DFT results

Task: estimate the DFT-r2SCAN result for SrLaPt8B2 (space group P6/mmm).
Answer: bulk elastic modulus 185 GPa